CuPd3Zn2 (P4/mmm), neutral zinc-on-palladium antisite defect (next to 4 Cu, 6 Pd and 4 Zn), 24-atom cell; DFT-r2SCAN; DOS within ~0.4 eV of E_F: 0.317 states/eV per atom
AgCu4Bi (F-43m), Ni substituting for Cu, 1 in 16; DFT-HSE06; DOS within ~0.4 eV of E_F: 0.232 states/eV per atom
B2 CoGa, gallium-site lead, 1 in 16; DFT-PBEsol; DOS within ~0.4 eV of E_F: 0.616 states/eV per atom; spin polarisation in the vicinity of the Fermi level: 11.51 %; net spin magnetization integrated over the cell: 3.011 μB; maximum spin magnetic moment on a single atom: 0.243 μB
BaMo6Te8 (R-3), neutral vacant molybdenum site, 30-atom cell; MS-PBEl (remark: doubtful: the average over energy may be far from the value at the Fermi level itself, and can even change the other way); DOS within ~0.4 eV of E_F: 0.371 states/eV per atom